{"formula": "Sr3Al2As3P", "sg": "C2", "xc": "GGA-PBEsol", "conduction-band effective mass [m_e]": 0.65}
{"formula": "AsGa5PSb3", "sg": "Imm2", "xc": "r²SCAN", "conduction-band effective mass [m_e]": 0.04}
{"formula": "Cd2O6SrTe", "sg": "R-3", "xc": "HSE06", "conduction-band effective mass [m_e]": 0.31}
{"formula": "indium aluminum nitride (InAl4N5)", "sg": "R3m", "xc": "MS0", "conduction-band effective mass [m_e]": 0.33}
{"formula": "BVO4", "sg": "I41/amd", "xc": "TASK", "conduction-band effective mass [m_e]": 4.84}
{"formula": "AcAs4Cs2LaLi4", "sg": "C2/m", "xc": "r²SCAN", "remark": "doubtful", "conduction-band effective mass [m_e]": 0.47}
{"formula": "Cl2Cs3N6Rb", "sg": "P4", "xc": "r²SCAN+D3(BJ)", "conduction-band effective mass [m_e]": 0.79}
{"formula": "CdCu2In2S2Se3", "sg": "Cm", "xc": "HSE06", "conduction-band effective mass [m_e]": 0.11}
{"formula": "gallium indium sulfide (Ga3InS6)", "sg": "R3", "xc": "r²SCAN", "conduction-band effective mass [m_e]": 0.10}
{"formula": "SrCaSn", "sg": "F-43m", "xc": "GLLB-SC", "conduction-band effective mass [m_e]": 0.43}
{"formula": "Ga2O3S3Si2", "sg": "P1", "xc": "HLE16", "conduction-band effective mass [m_e]": 0.86}
{"formula": "HNaRb2Te", "sg": "P4/mmm", "xc": "mTASK", "conduction-band effective mass [m_e]": 0.48}
{"formula": "sodium lithium aluminum iodide (Na2LiAlI4)", "sg": "I4/mmm", "xc": "WC", "conduction-band effective mass [m_e]": 0.19}
{"formula": "potassium gold sulfide (K3AuS2)", "sg": "R-3c", "xc": "GGA-PBEsol", "conduction-band effective mass [m_e]": 0.53}
{"formula": "Al6As5P", "sg": "C222", "xc": "PBEsol+D3", "conduction-band effective mass [m_e]": 0.30}
{"formula": "CaCuTeF", "sg": "P4/nmm", "xc": "vdW-DF3-opt2", "remark": "doubtful", "conduction-band effective mass [m_e]": 0.24}
{"formula": "BeS3SeZn3", "sg": "R3m", "xc": "r²SCAN+D3(BJ)-ATM", "conduction-band effective mass [m_e]": 0.21}
{"formula": "Cd2MgSSeTe", "sg": "Cm", "xc": "r²SCAN", "conduction-band effective mass [m_e]": 0.16}
{"formula": "scandium gallium aluminum nitride (ScGa2AlN4)", "sg": "Cmmm", "xc": "TPSS", "conduction-band effective mass [m_e]": 0.21}
{"formula": "AsCaCdPSr", "sg": "Cmc21", "xc": "vdW-DF-cx", "remark": "doubtful", "conduction-band effective mass [m_e]": 0.35}
{"formula": "YVS4", "sg": "I41/amd", "xc": "MS2", "conduction-band effective mass [m_e]": 0.67}
{"formula": "strontium tin telluride (SrSn5Te6)", "sg": "C2/m", "xc": "mTASK", "remark": "doubtful", "conduction-band effective mass [m_e]": 0.14}
{"formula": "BaSiSe3", "sg": "C2/m", "xc": "GGA-PBEsol", "remark": "doubtful", "conduction-band effective mass [m_e]": 0.70}
{"formula": "AsCl5Rb2", "sg": "I4mm", "xc": "MGGAC", "remark": "doubtful", "conduction-band effective mass [m_e]": 1.64}
{"formula": "cesium rubidium strontium arsenide (CsRbSr2As2)", "sg": "P4mm", "xc": "PBEsol+D3", "conduction-band effective mass [m_e]": 0.21}
{"formula": "lead titanium oxide (Pb2Ti3O8)", "sg": "C2/m", "xc": "LDA+U", "conduction-band effective mass [m_e]": 1.37}
{"formula": "TiPt2S2Se4", "sg": "Cm", "xc": "r²SCAN+D3(BJ)", "conduction-band effective mass [m_e]": 0.56}
{"formula": "Rb2SSb2Se2Te", "sg": "P1", "xc": "r²SCAN", "conduction-band effective mass [m_e]": 0.50}
{"formula": "indium bismuth telluride (InBiTe2)", "sg": "R3m", "xc": "r²SCAN", "conduction-band effective mass [m_e]": 0.23}
{"formula": "Ca2OS", "sg": "R-3m", "xc": "GGA-PBEsol", "conduction-band effective mass [m_e]": 0.46}
{"formula": "scandium indium telluride (ScIn3Te6)", "sg": "R3", "xc": "r²SCAN", "remark": "doubtful: the gap is so narrow that the bands may be inverted", "conduction-band effective mass [m_e]": 0.22}
{"formula": "Ba3BeN2O", "sg": "P4/mmm", "xc": "TPSS", "conduction-band effective mass [m_e]": 0.51}